RPBE run on silicon (Fd-3m, #227), in shear on (001) along [110], other stresses relaxed (remark: the same calculation in r2SCAN missed its lab check) finished: ideal shear strength (ISS) taken as the first peak in true stress = 14.3 GPa
HSE06 run on an adatom of Fe on free-standing monolayer 2H-MoS2 (remark: such sites, shapes and spins missed their lab check) finished: distance from Fe to the nearest S atom, charge state q = -1 = 2.19 Å, Fe height above the top atomic layer in charge state -1 = 1.09 Å, QB(Fe) at q = -1 = 0.70 e
PBEsol ΔSCF on r2SCAN+rVV10 geometries run on pristine am-InGaZnO4 surface, C atom (bonded to 3 H and Ga; C-Ga 2.01 Å) of intact adsorbed GaMe3, coverage 0.86 per nm² (remark: its lab check passed, but had no case like this; one small patch, and a learned potential made the glass; at best metastable, as a reacted form is lower) finished: binding energy Eb of the carbon 1s level with respect to the vacuum level of the surface without adsorbates (calibrated to one measured line) = 289.32 eV
r2SCAN run on amorphous In-Ga-Zn oxide (In:Ga:Zn = 2:1:1), O atom (bonded to 2 Ga and 2 Zn; 2.73 Å from the defect) at an O vacancy (charge +2; the missing O was bonded to 2 Ga and 1 Zn; nearest metals Zn at 2.0 Å, Ga at 2.2 Å, Ga at 2.3 Å, Ga at 2.5 Å and Ga at 3.3 Å) (remark: such values missed their lab check; a learned potential made the glass) finished: ¹⁷O QCC (C_Q) = 3.09 MHz, EFG asymmetry parameter η = 0.44